{"compound": "surface step CH2NC* + O* → CHNC* + OH* on the (0001) face of ruthenium", "method": "r2SCAN+rVV10//rev-vdW-DF2", "remark": "the same calculation in rev-vdW-DF2 missed its lab check", "activation barrier from the separately adsorbed reactants [eV]": 1.69}